{"compound": "gaseous ZrF4(CO)⁻", "system": "doublet, anion of: carbonyltetrafluorozirconium", "method": "ωB97X-D3(BJ)", "largest F-Zr-F angle [degrees]": 160}
{"compound": "gaseous ZrCpF3⁺", "system": "doublet, cation of: (cyclopentadienyl)trifluorozirconium", "method": "ωB97X-D3(BJ)", "largest F-Zr-F angle [degrees]": 114}
{"compound": "gaseous ZrF4(AsH3)⁻", "system": "doublet, anion of: (arsine)tetrafluorozirconium", "method": "ωB97X-D3(BJ)", "largest F-Zr-F angle [degrees]": 157}